compound; space group; system; measured; method; remark; formation energy [eV per atom]
CsMn2P2; I4/mmm; -; -; LDA; doubtful: it includes the strain energy of another functional's geometry; -0.5
Sn2GeSiO8; Pmmm; -; -; LAK; doubtful: it includes the strain energy of another functional's geometry; -2.0
TiSnSe4; P2/m; nanosheet, 1 layer; -; LDA; -; -0.6
LaLuRh6B4; P6/mmm; -; -; SevenNet-0 (machine-learned potential); -; -0.7
Ta3WS8; -; nanosheet; -; SevenNet-l3i5 (machine-learned potential); -; -1.0
Ga4AlAsP2Sb2; Cm; -; -; revPBE+D3(BJ); doubtful: it includes the strain energy of another functional's geometry; -0.2
CuAg4Al; Pm; -; -; LDA; doubtful: it includes the strain energy of another functional's geometry; 0.0
Si3CGe2; P3m1; -; -; LDA; doubtful: it includes the strain energy of another functional's geometry; 0.4
ScTaPb2Ge2; C2; -; -; r2SCAN; doubtful: it includes the strain energy of another functional's geometry; 0.0
Al5GaSe3S3; -; nanosheet; -; PET-OMAD-S (machine-learned potential); -; -0.7
TiAl; Pmmm; -; TiAl (P4/mmm): formation enthalpy -72.4 kJ/mol (from fcc Al and alpha-Ti); LDA; doubtful: it includes the strain energy of another functional's geometry; -0.2
In3Ga2P3As2; R3m; -; -; LDA; doubtful: it includes the strain energy of another functional's geometry; -0.2